Computed values

According to PBEsol, Nb4GaC2 (space group P63/mmc) has a net magnetization of 0.00 μB per atom.

At the r²SCAN level, Sc2Mn3Ir (space group C2/m) shows a net magnetization of 0.38 μB per atom.

According to PBEsol, Cr47SiC48 (space group P-62m) has a net magnetization of 0.00 μB per atom.

According to HSE06, Lu2Si2O7 (space group C2/m) has a net magnetization of 0.00 μB per atom.

At the r²SCAN level, Tb2NiRh2 (space group Cmce) (remark: 4f moments left out) shows a net magnetization of 0.00 μB per atom.

At the r²SCAN level, Ni6GaTe2 (space group I4mm) shows a net magnetization of 0.00 μB per atom.

At the r²SCAN level, ordered Hf0.75Zr0.25O2 (space group P-1) shows a net magnetization of 0.00 μB per atom.

At the r2SCANh level, Ba15MgZr12Ti4O48 (space group Cm) shows a net magnetization of 0.00 μB per atom.

According to r²SCAN, ReSi23O48 (space group P1) (remark: the magnetic order is undecided) has a net magnetization of 0.01 μB per atom.

At the PBEsol level, LiLa8Hf15Ir16 (space group P-4m2) shows a net magnetization of 0.00 μB per atom.

According to HSE06, Cu8Ti15SiO40 (space group P1) (remark: the magnetic order is undecided) has a net magnetization of 0.00 μB per atom.

At the r2SCAN+U level, Ba2CeMnO5 (space group Cmc21) shows a net magnetization of 0.00 μB per atom.